tetragonal YNbO₄ in I4₁/a, +1.5% strain applied along the [001] axis by r²SCAN -> static dielectric constant 18.1
FrAlO2 in Fd-3m by PBEsol -> static dielectric constant 13.3
rhombohedral ordered RhBiSe₀.₂₅S₀.₇₅ in R3 by PBEsol (remark: doubtful) -> static dielectric constant 40.3
monoclinic ordered Sr₀.₅Ca₀.₅ZnTeO₅ in C2 by PBEsol -> static dielectric constant 13.0
rhombohedral GaAl₆P₄As₃ in R3m, biaxially strained by +1% in the (11-20) plane by PBEsol -> static dielectric constant 11.4
orthorhombic CaHP in Pnma by r²SCAN (remark: doubtful) -> static dielectric constant 13.2
Ca4PCl5 in C2/m by PBEsol -> static dielectric constant 7.7
monoclinic Sr₂MgTeO₆ in C2/m by r2SCAN+D3(BJ)-ATM -> static dielectric constant 13.9
orthorhombic ordered Hf₀.₅Zr₀.₂₅Ti₀.₂₅O₂ in Cmm2 by r²SCAN -> static dielectric constant 60.9
orthorhombic ordered Mg₀.₂₅Zn₀.₇₅Se₀.₇₅Te₀.₂₅ in Amm2, biaxially strained by -3% in the (001) plane by PBEsol (remark: doubtful) -> static dielectric constant 9.7
orthorhombic cesium palladium platinum selenide Cs₂Pd₂PtSe₄ in Fmmm, biaxially strained by -1.5% in the (010) plane by PBEsol (remark: doubtful) -> static dielectric constant 10.4
trigonal strontium vanadium palladium sulfide SrV₂PdS₈ in P-3 by LDA+U (remark: doubtful) -> static dielectric constant 28.2
zinc-blende ZnSe in F-43m, +3% uniaxial strain along [001], other dimensions held by PBEsol (remark: doubtful) -> static dielectric constant 10.8 [measured: unstrained ZnSe (cubic, F-43m): static permittivity 9 (293 K)]
rhombohedral Zn₃S₂Se in R3m by r²SCAN -> static dielectric constant 8.8
BaSrSe2O8 in R-3 by r²SCAN -> static dielectric constant 9.2
orthorhombic ordered Cs₀.₅Na₀.₅MgAs₀.₅P₀.₅ in Imm2 by r²SCAN -> static dielectric constant 11.9
CsAuZnSe2 in Cmme, +1.12% shear strain between [001] and [100] by r²SCAN -> static dielectric constant 9.6
Li2YGaTe4 in I-4 by r²SCAN -> static dielectric constant 8.3
ZnCd3S4 in P-43m by r2SCAN+D4 -> static dielectric constant 8.9
monoclinic ordered BaGaAlSe₃.₅S₀.₅ in Cm by PBEsol -> static dielectric constant 9.6
trigonal magnesium mercury zinc sulfide MgHgZnS₃ in P3m1 by PBEsol (remark: doubtful) -> static dielectric constant 11.5
YTaO4 in Cmc21 by r²SCAN -> static dielectric constant 29.8
double perovskite Ba2ScTaO6 in Fm-3m by r²SCAN -> static dielectric constant 38.1
trigonal strontium magnesium oxide SrMgO₂ in P3₁21, using the BaMgO₂ cell parameters by r²SCAN -> static dielectric constant 15.0
Rb2KTlBr4 in P2/m by PBEsol -> static dielectric constant 7.8
monoclinic rubidium lithium magnesium oxide RbLiMg₃O₄ in Cm by PBEsol -> static dielectric constant 9.3
monoclinic Sc₂SiGeO₇ in Cm, biaxially strained by -0.75% in the (001) plane by PBEsol -> static dielectric constant 11.6
trigonal strontium calcium arsenide SrCa₂As₂ in P-3m1, biaxially strained by +2.4% in the (0001) plane by r²SCAN -> static dielectric constant 13.8
monoclinic ordered ZnS₀.₅Se₀.₅ in C2 by r²SCAN -> static dielectric constant 9.0
tetragonal Rb₂Cd₂F₄BrCl in I4mm, at 1 GPa by PBEsol -> static dielectric constant 5.4
monoclinic yttrium aluminum gallium nitride YAl₂GaN₄ in Pm by PBEsol -> static dielectric constant 11.1
LuNbO4 in P2/c by PBEsol -> static dielectric constant 18.4 [measured: LuNbO4 (C2/c): static permittivity 17.4 (ceramic, microwave frequency (GHz))]